Simulation summary

compound, space group, functional, result
monoclinic Se8S, No. 5, r²SCAN, formation energy per atom 0.01 eV/atom
cubic Cs2ScRe(CN)6(110) surface, No. 225, r²SCAN+rVV10, surface energy 0.89 J/m^2
2H-LiTaSe2, -, r²SCAN+rVV10, elastic shear modulus 56 GPa; Young's modulus (Y) 135 GPa
monoclinic SrLaTiN3, No. 15, HSEsol, formation energy per atom -1.55 eV/atom